First-principles data

PBEsol+DMFT predicts that Al substituting for Pt in VPt3 (Pm-3m) (1 in 24) has a largest screened d-shell local moment in the paramagnetic phase of 1.618 Bohr magnetons and a largest instantaneous d-electron local moment of 2.337 Bohr magnetons. PBEsol+DMFT predicts that a neutral Au-on-Ag antisite in MnAu9Ag2 (P4/mmm) (24-atom cell) (remark: not the ground state) has a largest screened d-shell local moment in the paramagnetic phase of 4.051 Bohr magnetons and a largest instantaneous d-electron local moment of 4.122 Bohr magnetons. PBEsol+DMFT predicts that KCrO2 (potassium chromite) (C2/m) has a largest screened d-shell local moment in the paramagnetic phase of 2.948 Bohr magnetons and a largest instantaneous d-electron local moment of 3.081 Bohr magnetons. PBEsol+DMFT gives CoPtB2 (C2/m) a largest screened d-shell local moment in the paramagnetic phase of 0.132 Bohr magnetons, a largest instantaneous d-electron local moment of 1.423 Bohr magnetons and a mass enhancement factor of 1.266. PBEsol+DMFT gives a thin (110)-oriented layer of IrCoCuAl (thickness ≈ 8 Å) a largest screened d-shell local moment in the paramagnetic phase of 1.400 Bohr magnetons, a largest instantaneous d-electron local moment of 1.756 Bohr magnetons and a mass enhancement factor of 3.421. PBEsol+DMFT gives VGe2 (vanadium digermanide) (I4/mmm) a largest screened d-shell local moment in the paramagnetic phase of 0.194 Bohr magnetons, a largest instantaneous d-electron local moment of 1.893 Bohr magnetons and a mass enhancement factor of 1.237. PBEsol+DMFT gives substitutional Fe on the Mn site (Fe_Mn) in HMnOCl (Cmc21) (1 in every 8 substituted) a largest screened d-shell local moment in the paramagnetic phase of 4.874 Bohr magnetons and a largest instantaneous d-electron local moment of 4.887 Bohr magnetons. PBEsol+DMFT predicts that substitutional S on the O site (S_O) in Li2CuO2 (lithium cuprate) (C2/m) (1 in every 12 substituted) has a largest screened d-shell local moment in the paramagnetic phase of 0.825 Bohr magnetons and a largest instantaneous d-electron local moment of 0.945 Bohr magnetons. PBEsol+DMFT gives Ti6Pt7Al16 (Fm-3m) a largest screened d-shell local moment in the paramagnetic phase of 0.068 Bohr magnetons and a largest instantaneous d-electron local moment of 1.651 Bohr magnetons. PBEsol+DMFT predicts that CoNiSi (Pnma) has a largest screened d-shell local moment in the paramagnetic phase of 0.269 Bohr magnetons and a largest instantaneous d-electron local moment of 1.383 Bohr magnetons. PBEsol+DMFT gives Cd substituting for Cu in Hf3Co2Cu (P4/mmm) (1 in 4) a largest screened d-shell local moment in the paramagnetic phase of 0.513 Bohr magnetons and a largest instantaneous d-electron local moment of 1.505 Bohr magnetons. PBEsol+DMFT gives the Ba2SrFeO6(100) surface (I4/m) (8.8 Å thick film) a largest screened d-shell local moment in the paramagnetic phase of 2.936 Bohr magnetons and a largest instantaneous d-electron local moment of 3.190 Bohr magnetons. PBEsol+DMFT predicts that FeSi4As2P2 (P1) has a largest screened d-shell local moment in the paramagnetic phase of 0.000 Bohr magnetons and a largest instantaneous d-electron local moment of 1.529 Bohr magnetons. PBEsol+DMFT predicts that FeMnCo2Ni8 (P-31m) has a largest screened d-shell local moment in the paramagnetic phase of 3.212 Bohr magnetons and a largest instantaneous d-electron local moment of 3.459 Bohr magnetons. PBEsol+DMFT predicts that NiBiSe (P213) has a largest screened d-shell local moment in the paramagnetic phase of 0.125 Bohr magnetons, a largest instantaneous d-electron local moment of 1.005 Bohr magnetons and a mass enhancement factor of 1.356. PBEsol+DMFT gives substitutional Ru on the Ir site (Ru_Ir) in Ir3In7 (Im-3m) (1 in every 12 substituted) a largest screened d-shell local moment in the paramagnetic phase of 0.220 Bohr magnetons and a largest instantaneous d-electron local moment of 1.480 Bohr magnetons. PBEsol+DMFT gives the Pt5Ni4(001) surface (C2/m) (7.6 Å thick film) a largest screened d-shell local moment in the paramagnetic phase of 0.586 Bohr magnetons, a largest instantaneous d-electron local moment of 1.071 Bohr magnetons and a mass enhancement factor of 1.821. PBEsol+DMFT predicts that CoCu8 (I4/mmm) has a largest screened d-shell local moment in the paramagnetic phase of 1.124 Bohr magnetons, a largest instantaneous d-electron local moment of 1.625 Bohr magnetons and a mass enhancement factor of 2.562. PBEsol+DMFT gives substitutional Mn on the Cu site (Mn_Cu) in stannite-type Cu2CdSnTe4 (doped with 10% manganese) a largest screened d-shell local moment in the paramagnetic phase of 4.793 Bohr magnetons and a largest instantaneous d-electron local moment of 4.816 Bohr magnetons. PBEsol+DMFT gives LiFeO3 (Pnna) (remark: not the ground state) a largest screened d-shell local moment in the paramagnetic phase of 2.801 Bohr magnetons and a largest instantaneous d-electron local moment of 3.074 Bohr magnetons. PBEsol+DMFT predicts that a neutral vacancy on the Al sublattice (V_Al) in MnFeAl2 (Fm-3m) (32-atom supercell) has a largest screened d-shell local moment in the paramagnetic phase of 2.966 Bohr magnetons and a largest instantaneous d-electron local moment of 3.250 Bohr magnetons. PBEsol+DMFT gives BaSrAgCuO4 (Pmmm) a largest screened d-shell local moment in the paramagnetic phase of 0.013 Bohr magnetons, a largest instantaneous d-electron local moment of 0.365 Bohr magnetons and a mass enhancement factor of 1.003. PBEsol+DMFT gives the (0001) surface of Ta4Mo (R-3m) (9.4 Å film) a largest screened d-shell local moment in the paramagnetic phase of 0.015 Bohr magnetons, a largest instantaneous d-electron local moment of 1.758 Bohr magnetons and a mass enhancement factor of 1.013. PBEsol+DMFT predicts that BaCuSi2O6 (Han purple) (I4/mmm) has a largest screened d-shell local moment in the paramagnetic phase of 0.830 Bohr magnetons and a largest instantaneous d-electron local moment of 0.932 Bohr magnetons. PBEsol+DMFT predicts that substitutional Pb on the Sb site (Pb_Sb) in PdSbF6 (Fm-3m) (1 in every 4 substituted) has a largest screened d-shell local moment in the paramagnetic phase of 1.812 Bohr magnetons and a largest instantaneous d-electron local moment of 1.863 Bohr magnetons. PBEsol+DMFT gives CoSb2O3Br2 (P-1) (remark: not the ground state) a largest screened d-shell local moment in the paramagnetic phase of 2.866 Bohr magnetons and a largest instantaneous d-electron local moment of 2.891 Bohr magnetons. PBEsol+DMFT predicts that the MnCo3Ga2(010) surface (Cmmm) (11.9 Å thick film) has a largest screened d-shell local moment in the paramagnetic phase of 3.094 Bohr magnetons and a largest instantaneous d-electron local moment of 3.354 Bohr magnetons. PBEsol+DMFT gives the MnRhP(001) surface (Pnma) (10.5 Å thick film) a largest screened d-shell local moment in the paramagnetic phase of 3.587 Bohr magnetons and a largest instantaneous d-electron local moment of 3.726 Bohr magnetons. PBEsol+DMFT predicts that substitutional Al on the Sn site (Al_Sn) in Nb6FeSn (Pm-3) (1 in every 4 substituted) has a largest screened d-shell local moment in the paramagnetic phase of 0.702 Bohr magnetons and a largest instantaneous d-electron local moment of 2.057 Bohr magnetons. PBEsol+DMFT predicts that the (001) surface of Pb2RuBiO6 (P21/c) (8.3 Å film) (remark: not the ground state) has a largest screened d-shell local moment in the paramagnetic phase of 2.276 Bohr magnetons and a largest instantaneous d-electron local moment of 2.607 Bohr magnetons. PBEsol+DMFT gives substitutional Li on the Sn site (Li_Sn) in hexagonal Mn3Sn (1 in every 6 substituted) (remark: doubtful: the cell may not be fully relaxed) a largest screened d-shell local moment in the paramagnetic phase of 3.429 Bohr magnetons and a largest instantaneous d-electron local moment of 3.600 Bohr magnetons. PBEsol+DMFT predicts that ordered W0.25Mo0.75Se0.75Te1.25 (P1) has a largest screened d-shell local moment in the paramagnetic phase of 0.044 Bohr magnetons and a largest instantaneous d-electron local moment of 1.782 Bohr magnetons.